crystal  symmetry  case  functional  remark  result
Sc2ZrN3  I4/mmm  -  r²SCAN  -  calculated density 5.33 g cm⁻³; decomposition energy ΔE_d (compound minus competing phases) 2 meV per atom; energy of cohesion 6.83 eV/atom; total DOS at the Fermi energy 0.18 per eV per atom
Cu8Sn3GeS12  P1  -  B3LYP  -  calculated density 4.34 g cm⁻³; decomposition energy ΔE_d (compound minus competing phases) 3 meV per atom
Ca4Al6O13  I-43m  -  r²SCAN  -  electronic dielectric permittivity ε_el (r2SCAN meta-GGA) 2.60
HfZrAg2Ga2(10-12) surface  P-6m2  -  r²SCAN  on the Ag side of (10−12), with the saddle 0.54 eV below the gas  DFT-r2SCAN reaction barrier for NH3 dissociation starting from the free molecule and clean surface 0.00 eV
BiMnO(AsO4)  P-1  -  r²SCAN+U  -  magnetic moment 0.00 μB/atom
Ag24CdSn7  Imm2  -  r²SCAN  -  enthalpy of formation 0.01 eV/atom
SnGeO4  P-421m  -  r²SCAN  -  magnetic moment 0.00 μB/atom
Sr24CoIr7O48  P-1  -  r²SCAN  -  atomic volume 14.0 Å³/atom
CaMg5P4  P-3m1  -  HSE06  -  enthalpy of formation -0.91 eV/atom
CoB (cobalt monoboride)  Pnma  (210) surface  r²SCAN  -  E_ad (intact NH3, r2SCAN) -1.13 eV
MgHg2S3(010) surface  Imm2  -  HSE06, as a correction to r²SCAN+rVV10  -  HSE06-calculated ionization energy (IE) 6.70 eV; hybrid-functional (HSE06) electron affinity at the most stable facet 5.16 eV
Ca3Mg4In4  Immm  (121) surface  RPBE  -  adsorption energy of OH calculated with the RPBE functional -1.74 eV; energy of chlorine adsorption with the revised Perdew–Burke–Ernzerhof (RPBE) functional -2.12 eV; Cl adsorption energy minus OH adsorption energy (RPBE) -0.382 eV
ScZr2N3  Immm  -  PBEsol  -  shear modulus 174 GPa; Young modulus 424 GPa
Ga4Al2O9  P-3c1  face: (0 0 1)  r²SCAN, with faces that a learned potential relaxed and DFT didn't  -  E_form of a 5 nm particle from MLFF-relaxed slabs not re-relaxed in DFT -2.340 eV/atom
SiTe (silicon monotelluride)  R-3m  -  r²SCAN+rVV10  -  calculated density 5.00 g cm⁻³; energy of cohesion 3.61 eV/atom; total DOS at the Fermi energy 0.068 per eV per atom
ScPd3Sn(100) surface  Cmcm  -  r²SCAN  -  surface energy 1.17 J m-2